GFN1-xTB (tight binding) gives GeSi₅ (I4̄m2, no. 119) (1 GPa) a volume of 22.1 Å³ per atom.

RPBE+D3 gives ordered Ge₀.₅Si₀.₅O₂ (P2₁, no. 4) an orientationally averaged effective hole mass (harmonic average) of 2.697 m₀.